At the LDA level, tetragonal V₂IrCo₂ (space group P4/mbm, tetragonal) shows a density of states N(E) averaged over approximately EF ± 0.4 eV of 1.023 states/eV per atom.
At the HSE06 level, Ni_Fe in rhombohedral VFeF₆ (space group R-3, rhombohedral) (1 in every 4 substituted) (remark: doubtful) shows a theoretical max. energy gap near EF of 1.284 eV.
According to LDA, Lu_Sc (14-fold site) in cubic Sc₂Pd (space group Fd-3m, cubic) (1 in every 16 substituted) (remark: doubtful: it includes the strain energy of another functional's geometry) has a substitution energy E_sub of 0.0 eV.
At the HSE06+D3(BJ) level, As_Te (site 1 of 6) in monoclinic ScBi₂SbTe₆ (space group Pm, monoclinic) (1 in every 24 substituted) (remark: doubtful) shows a substitution energy E_sub of 1.0 eV.
At the HSE06 level, a (110) film of YZr2Ga (about 8 Å thick (on the ordered crystal's own axes), with Ta for the outermost Zr) shows a theoretical energy gap of 0.0 eV.
At the r2SCAN level, Re_Mg in spinel magnesium orthosilicate (1 in every 8 substituted) shows a lattice parameter a of 8.126 Å, an average bond length at the dopant site (6 nearest neighbors) of 2.142 Å and an atomic volume change ΔΩ/Ω0 of 2.364 %.
According to PBEsol, the (10-11) surface plane of rhombohedral HoOF (holmium oxyfluoride) (space group R-3m, rhombohedral) (9.7 Å slab) has a surface energy of 1.3 J m⁻².
According to SevenNet-l3i5 (machine-learned potential), neutral Va_Te in tetragonal ordered PbSe₀.₅Te₀.₅ (space group P4/nmm, tetragonal) (32-atom supercell, elemental reference states) has a formation energy E_f of 1.5 eV.